First-principles data

Formula & System & Method & Remark & Result \\
\hline
hydroxylated m-HfO2(-111) with terminal and bridging OH coverages of 2.3 and 2.3 nm⁻² & O atom (in C12H27HfO3; bonded to C and Hf) of the adsorbed product of the step O-H* + Hf(OtBu)4 → O-Hf(OtBu)3* + tBuOH, adsorbate coverage of 0.76 per nm² & r2SCAN+rVV10 & the product may have lower forms & O–C bond length 1.42 Å; O–Hf bond length 1.96 Å; perpendicular height above the outermost heavy atom of the adsorbate-free substrate 2.6 Å \\
Si(100)-(2×1), with one H on each dimer atom & O atom (in C5H6F3O2; bonded to C, and to Si of the surface; accepting an H bond from O) of reacted trifluoroacetylacetone (enol) (turned into C5H6F3O2 (with H from the slab, on Si)), coverage 0.85 per nm² & r2SCAN+rVV10 & other products may be lower & O–C bond length 1.43 Å; length of the O-Si bond to the substrate 1.68 Å; H···acceptor distance of the hydrogen bond accepted from O 1.84 Å; perpendicular height above the outermost heavy atom of the adsorbate-free substrate 1.5 Å \\